Calculated properties

crystal & case & method & remark & result \\
\hline
thermal CoSi$_2$ ALD on Si-terminated CoSi$_2$(111) with Co(iPr2DAD)2 as the cobalt source and SiH$_2$I$_2$ as the subsequent co-reactant & doses: 10 Pa for 2 s then 100 Pa for 10 s, with 5 s purges, iPr-dad: 1,4-diisopropyl-1,4-diazabutadiene & a mean-field microkinetic model on optB88-vdW//rev-vdW-DF2 (worse than guessing on published processes) & this model missed its lab check; growth from the precursor alone may be false; the model has no sink for the precursor's carbon, so any that stays limits growth; no growth of CoSi2, with solid C favoured; that may be false, as this functional puts deposition too far uphill & net Co deposition per ALD cycle at 100 °C 0.00 atoms/nm²; net Si deposition per ALD cycle at 100 °C 0.00 atoms/nm² \\
CoCl$_2$(TMEDA)/SiH$_2$I$_2$ thermal ALD process for CoSi on CoSi(100) with mixed Co/Si termination & doses: 10 Pa for 2 s then 100 Pa for 10 s, with 5 s purges, tmeda: tetramethylethylenediamine & a mean-field microkinetic model on r2SCAN+rVV10//rev-vdW-DF2 (worse than guessing on published processes) & this model missed its lab check; growth from the precursor alone may be false; the precursor already loosens a ligand as it lands; the model has no sink for the precursor's carbon, so any that stays limits growth; some by-products' volatility is assumed; the slab's lower magnetic state isn't used; self-limited growth, off the film's composition & net Co deposition per ALD cycle at 300 °C 7.9 atoms/nm²; net Si deposition per ALD cycle at 300 °C 16 atoms/nm² \\